DFT results

We ran B3LYP on the point defect F_O (site 3 of 3) in TiO₂ (titanium dioxide) in C222₁ (1 in 24) (remark: doubtful) and found that its total spin moment per cell is 1 Bohr magnetons.
We ran DFT (PBE) on a neutral F vacancy in AlF3 in Pm-3m (32-atom cell) and found that its total spin moment per cell is 1 Bohr magnetons and its max. atomic spin moment ms is 0.040 Bohr magnetons.
When the point defect Cu_Ni in RbNiCl₃ (rubidium nickel chloride) in P6₃/mmc (1 in 6) is calculated with DFT (PBEsol) (remark: doubtful: the moment doesn't fit the electron count, so bands are partly filled on this k-mesh), the total spin moment per cell is 10.85 Bohr magnetons and the max. atomic spin moment ms is 1.413 Bohr magnetons.
We ran DFT-LDA on Bi substituting for Sn in Nb4Co4Sn3Pb in P-43m (1 in 6) (remark: doubtful) and found that its total spin moment per cell is 0.000 Bohr magnetons and its max. atomic spin moment ms is 0.000 Bohr magnetons.